LAK with a full core hole on r2SCAN geometries predicts that the O atom (of those within 4 Å) whose 1s level changes most at an O vacancy (charge +2) in amorphous form of InGaZnO₄ (remark: such values missed their lab check; a learned potential made the glass; some sites include a lasting rearrangement of the glass) has an onset of the O K-edge absorption (where the cross-section reaches 0.25 Mb, with 1 eV broadening, calibrated to ZnO's measured peak, mean over the 11 sites where it's bonded to 1 In, 1 Ga and 2 Zn) of 532.09 eV, a centroid of the O K-edge absorption (over 528 to 548 eV, with 1 eV broadening, calibrated to ZnO's measured peak, mean over 71 sites) of 538.41 eV, a centroid of the O K-edge absorption (over 528 to 548 eV, with 1 eV broadening, calibrated to ZnO's measured peak, lowest of 71 sites) of 537.91 eV, a centroid of the O K-edge absorption (over 528 to 548 eV, with 1 eV broadening, calibrated to ZnO's measured peak, highest of 71 sites) of 539.00 eV and a scatter (1σ) of the centroid of the O K-edge absorption (over 71 sites) of 0.26 eV. r2SCAN with half a core hole gives an O atom (neighbours Zn at 1.89 Å (which has 4 O), Zn at 2.02 Å (4 O), Zn at 2.07 Å (4 O), Zn at 2.16 Å (4 O)) in a-Ga-Zn-O (cation ratio Ga:Zn = 1:2) (defect-free, quenched sample 7, rearranged to a lower form, 1 eV broadening, energy scale calibrated to ZnO's measured peak) (remark: such values missed their lab check; a learned potential made the glass) an onset of the O K-edge absorption (where the cross-section reaches 0.25 Mb) of 531.54 eV, a centroid of the O K-edge absorption (over 528 to 548 eV) of 538.69 eV, a peak energy of the O K-edge absorption (1st of 4 peaks) of 534.0 eV, a peak energy of the O K-edge absorption (2nd of 4 peaks) of 537.0 eV, a peak energy of the O K-edge absorption (3rd of 4 peaks) of 541.4 eV and a peak energy of the O K-edge absorption (4th of 4 peaks) of 545.1 eV. r2SCAN with a full core hole gives an O atom (neighbours Ga at 1.88 Å (which has 4 O), In at 2.07 Å (4 O), Zn at 2.09 Å (4 O), Ga at 2.11 Å (5 O); 2.47 Å from the defect) at an O vacancy (charge +2; the missing O was bonded to 2 In, 1 Ga and 1 Zn; nearest metals Ga at 2.1 Å, In at 2.3 Å, Zn at 2.6 Å, In at 3.1 Å and Zn at 3.3 Å) in amorphous In-Ga-Zn oxide (In:Ga:Zn = 1:2:1) (1 eV broadening, energy scale calibrated to ZnO's measured peak) (remark: such values missed their lab check; a learned potential made the glass) an onset of the O K-edge absorption (where the cross-section reaches 0.25 Mb) of 532.09 eV, a centroid of the O K-edge absorption (over 528 to 548 eV) of 538.63 eV, a peak energy of the O K-edge absorption (1st of 3 peaks) of 535.4 eV, a peak energy of the O K-edge absorption (2nd of 3 peaks) of 540.9 eV and a peak energy of the O K-edge absorption (3rd of 3 peaks) of 545.6 eV. LAK with a full core hole on r2SCAN geometries gives an O atom (of a hydroxyl; neighbours Zn at 2.05 Å (which has 4 O), Zn at 2.10 Å (5 O), In at 2.30 Å (6 O); H at 0.969 Å; 0.97 Å from the defect) at interstitial H (charge +1; as a hydroxyl; nearest metals Zn at 2.4 Å, Zn at 2.5 Å, Zn at 2.6 Å, Zn at 2.7 Å and In at 2.7 Å) in amorphous In-Zn oxide (In:Zn = 1:2) (1 eV broadening, energy scale calibrated to ZnO's measured peak) (remark: such values missed their lab check; a learned potential made the glass) an onset of the O K-edge absorption (where the cross-section reaches 0.25 Mb) of 533.05 eV, a centroid of the O K-edge absorption (over 528 to 548 eV) of 539.30 eV, a peak energy of the O K-edge absorption (1st of 3 peaks) of 534.9 eV, a peak energy of the O K-edge absorption (2nd of 3 peaks) of 539.4 eV and a peak energy of the O K-edge absorption (3rd of 3 peaks) of 544.1 eV.